Calculated properties

SevenNet-l3i5 (machine-learned potential) gives trigonal BaTiSe₃ (space group P3m1) a Hill-averaged shear modulus GH of 9.61 GPa, an E_VRH of 27.04 GPa, a single-crystal elastic constant C11 of 59.83 GPa, a single-crystal elastic constant C12 of 48.38 GPa, a single-crystal elastic constant C13 of 40.15 GPa and a single-crystal elastic constant C33 of 58.13 GPa.
r2SCAN+D3(BJ) predicts that monoclinic AgAuS₂ (space group C2/m) (+0.75% biaxial strain in the (010) plane) has an a of 7.597 Å, a length of lattice vector b of 3.507 Å, a c of 6.623 Å, a crystallographic density Dx of 7.571 g/cm^3, a ⟨dNN⟩ of 2.389 Å and a shortest Au nearest-neighbour distance of 2.373 Å.
LDA predicts that cubic CoCuSb (space group F-43m) has a formation energy per atom of 0.24 eV/atom.
PET-MAD-S 1.6+D3(BJ) (machine-learned potential) gives tetragonal LiIn₃P₂Te₂ (space group P-4m2) a min. optical phonon freq. at Γ (imag. as negative) of 40.57 1/cm.